DFT results

## AuScSe2 [P3m1]
DFT-PBEsol results
atomic volume: 24.6 Å3/atom

## FeCo3S8 [R-3]
DFT-PBEsol results
atomic volume: 13.0 Å3/atom